DFT results

Compound  Space group  System  Method  Surface energy [J m⁻²]
MgHg₂S₃  Cmc2₁  (100) surface, t_film = 12.3 Å  SevenNet-0 (machine-learned potential)  0.1